Simulation summary

compound	space group	theory	vibrational free energy (50 K) [meV/atom]	vibrational free energy (100 K) [meV/atom]	vibrational free energy (200 K) [meV/atom]	vibrational free energy (298 K) [meV/atom]	vibrational free energy (600 K) [meV/atom]	vibrational free energy (1000 K) [meV/atom]
orthorhombic FeB4	-	r²SCAN	102	102	99	92	41	-78
Hg3HfSe2Cl6	P2_1/c	r²SCAN+rVV10	23	16	-12	-50	-212	-487
2H-WSe2	-	r²SCAN+rVV10	35	32	16	-11	-135	-359
CaIrF6	R-3	r²SCAN	49	45	30	6	-108	-316
YbIn2Se4	Cccm	r²SCAN+rVV10	21	14	-14	-54	-218	-496
Mg4MnO5	C2/m	r²SCAN+U	69	68	63	51	-23	-176
Mg3Ni3MnO8	R-3m	r²SCAN+U	71	70	65	52	-21	-174
Ba4Nb2O9	P6_3/m	r²SCAN	52	48	33	9	-103	-309
AgGaSeS	I2_12_12_1	r²SCAN	29	23	0.0	-34	-182	-437
PtCu3	Pm-3m	r²SCAN	29	25	5	-25	-162	-404
IrF4	Fdd2	r²SCAN	58	55	43	22	-78	-268
CdInSbS	R3m	r²SCAN+rVV10	24	18	-8	-46	-203	-471
Ba2GaBiO	P21/m	r²SCAN+rVV10	24	17	-10	-48	-209	-482
Ba2AgAlS4	P2_1/c	r²SCAN+rVV10	33	28	6	-26	-166	-410
Ag2F5	C2/m	r²SCAN	44	41	24	-2	-121	-337
B2S2O9	C2	r²SCAN+rVV10	118	117	112	103	48	-72
CdAl4As4Se	R3m	r²SCAN	39	36	19	-7	-130	-351
GeB3	Imma	r²SCAN	107	106	102	92	36	-87
B33 HfPt	Cmcm	r²SCAN	20	14	-12	-50	-210	-482
YBiO4	C2/c	r²SCAN	60	59	48	30	-62	-241
NiCo2SiO4	Cm	r²SCAN+U	70	68	58	41	-47	-219
Na3Sr2TaO6	C2/m	r²SCAN	53	51	40	20	-79	-268
SrCuSbOSe2	P2_1/m	r²SCAN	29	24	1	-33	-180	-433
MnPd4	I4/m	r²SCAN	26	22	1	-31	-173	-421